Calculations on CBr3F [Pnma] (at 6 GPa) with HSE06+D3(BJ) yield a volume per atom of 19.8 Å³/atom.
Calculations on V₅PtC₂ [Immm, orthorhombic] with r2SCAN yield a volume per atom of 11.4 Å³/atom.
With vdW-DF2, we obtain for Ti3Cr2C2N3 [I4mm] (at 12 GPa) (remark: doubtful) a volume per atom of 9.5 Å³/atom.
With PBEsol, we obtain for RbLiSe [P4/nmm, tetragonal] (uniaxial [100] strain of -1.2%) a volume per atom of 25.6 Å³/atom.
Calculations on TiRuFeGe [F-43m, cubic] with PBEsol yield a volume per atom of 12.8 Å³/atom.
Calculations on LiSn₂Cl₅ [P1, triclinic] (+3% isotropic strain within the (001) plane) with PBEsol yield a volume per atom of 27.9 Å³/atom.
With HSE06, we obtain for W₃Ir₂Ni [P4/mmm, tetragonal] a volume per atom of 14.2 Å³/atom.
With PET-OMat-S (machine-learned potential), we obtain for Ag₂Fe₃Ge [R-3m, rhombohedral] (remark: not the ground state) a volume per atom of 14.5 Å³/atom.
Calculations on V2GaS4 [I41/amd] with PET-OMat-S (machine-learned potential) yield a volume per atom of 18.6 Å³/atom.
Calculations on Hf₃TiP₄ [P-3m1, trigonal] with r2SCAN yield a volume per atom of 17.3 Å³/atom.
Calculations on Gd₂Rh₃Al [R-3m, rhombohedral] with PBEsol yield a volume per atom of 17.5 Å³/atom.
With rVV10, we obtain for C₆Br₄O₆Ru₂ [C2/m, monoclinic] (at a pressure of 4 GPa) a volume per atom of 16.5 Å³/atom.